Calculated properties

When the etch step (*O)3Si(OH) + HF(g) + MeOH(g) → (*O)3SiF + CH3OH(g) + H2O(g) (HF replacing OH, with MeOH as the proton's relay) on OH-covered amorphous SiO<sub>2</sub> (4.1 nm⁻²) (four-coordinate silicon site, initial bond distances to oxygen 1.59, 1.61, 1.64 and 1.65 Å, 1.45 nm² cell) is calculated with r²SCAN+rVV10 (remark: not checked against measurements; one patch of a glass that a learned potential made; one site of one small amorphous model; the surface is metastable, as it has a lower form), the E<sub>coads</sub> of both molecules before reaction (negative if bound) is -1.54 eV, the overall reaction energy, separated reactants to separated products is -0.10 eV, the E<sub>rxn</sub> at the best site found, isolated reactants to isolated products is -0.30 eV and the reaction energy with products still adsorbed, relative to the separated reactants is -1.00 eV.